Simulation summary

GaAlSb2 (P-4m2), Ba on Al's site, an ordered alloy
functional: DD-RSH-CAM
remark: a further charge may be stable; this method missed its lab check
highest stable charge state: 1 e
lowest stable charge state: -1 e